Simulation summary

[transition-state theory on HSE06-D3(BJ)//r2SCAN+rVV10] amorphous Si₃N₄ with 4.3 NH₂ and 4.3 NH per 100 Å² of surface, reaction [C11H19O2]* + MoO2Cl2 → Cl* + [C11H19O2]MoO2Cl at a full inhibitor layer of 2,2,6,6-tetramethyl-3,5-heptanedione (enol) (bound by Hthd + NH2* → C11H19O2* + NH3; 1.7 per nm²), less one molecule per cell,, 1.16 nm² slab cell, gas phase at 10 Pa (remark: not checked against measurements; its edge-sharing tetrahedra may be unusually reactive; one patch of a glass that a learned potential made; the reference layer relaxed to a lower form; the slab has a lower form; with estimated vibrations): log₁₀ of the net reaction rate per surface site (s⁻¹) at 250 °C, side reactions ignored = -17.4, log₁₀ of the net reaction rate per surface site (s⁻¹) at 400 °C, side reactions ignored = -13.4, log₁₀ of the net reaction rate per surface site (s⁻¹) at 550 °C, side reactions ignored = -11.0
[ωB97M-V/C-PCM//B3LYP-D4] transformation of SiHF₃ plus H₂O into SiF₃(OH) plus H₂ under aqueous conditions, un-ionized molecules at 1 M in pure water, without explicit solvation (remark: checked against only a few measurements): free-energy change ΔG from reactants to products at 25 °C = -92.8 kJ mol⁻¹